Computed values

## In3 Ir2 Mg3 Pt1 (P-62m)
PET-OMat-S (machine-learned potential) results
E_form: -0.36 eV atom⁻¹

## Al1 Zn7 (Fm-3m)
DFT (PBEsol) results
density of states N(E) averaged over approximately EF ± 0.4 eV: 0.306 states/eV per atom

## Au1 Sn1(100) slab (Pnma), 13.0 Å thick
r2SCAN+rVV10 results
E_vac − EF: 4.57 eV

## Ag1 O2 S1 Tl5 (P4/mmm)
r2SCAN meta-GGA results
average volume per atom: 28.2 Å3/atom